DFT results

W (Im-3m), P trapped at a vacancy, vacancies in equilibrium, under 1 bar of P2, if no compound forms by DFT (r2SCAN) (remark: not checked against measurements) => log10 of the solubility in P atoms per host atom (100 °C) -10.5, log10 of the solubility in P atoms per host atom (400 °C) -7.4, log10 of the solubility in P atoms per host atom (800 °C) -6.0
Ru (P63/mmc), interstitial P, under 1 bar each of PH3 and H2, if no compound forms by PBEsol on rescaled r²SCAN geometries (remark: not checked against measurements; the small cell strains the interstitial, raising its energy) => log10 of the solubility in P atoms per host atom (100 °C) -45.3, log10 of the solubility in P atoms per host atom (400 °C) -25.0, log10 of the solubility in P atoms per host atom (800 °C) -15.5
Cu (copper) (Fm-3m), P–vacancy complex, exposed to PH3 and H2 at 1 bar each, equilibrium vacancy population, compound formation suppressed by DFT (r2SCAN) (remark: not checked against measurements; beyond the dilute limit, so only a formal value) => log10 of the solubility in P atoms per host atom (100 °C) 1.5, log10 of the solubility in P atoms per host atom (400 °C) 1.5, log10 of the solubility in P atoms per host atom (800 °C) 1.6